Calculated properties

Q: What does optB88-vdW on rev-vdW-DF2 geometries give for an ordered monolayer of the carboxylic acid C12H24O2 (R-COOH → RCOO* + ½ H2, R = undecyl) on unmodified copper (111) (molecules packed at 3.64 per nm², 1 to a cell) (remark: not checked against measurements; noisy by about 0.05 eV)?
A: The Φ_bare is 5.08 eV.